Computed values

ClF2NaSn(010) (space group P21/m, monoclinic), film 9.9 angstroms in thickness by PET-MAD-S 1.6 (machine-learned potential) => surface energy 0.2 J/m2
GaIrRhZn(110) (space group F-43m, cubic), film 4.2 angstroms in thickness by HSE (remark: doubtful: it includes the strain energy of another functional's geometry) => surface energy 2.0 J/m2
Mg2Cd3STe4 (space group Imm2), (100) surface, 4.5 Å film by PBEsol+D3(BJ) (remark: doubtful: it includes the strain energy of another functional's geometry) => surface energy 0.5 J/m2
Co2Pt3Cu (space group P4/mmm), (110) surface, 7.6 Å film by HSE (remark: doubtful: it includes the strain energy of another functional's geometry) => surface energy 1.8 J/m2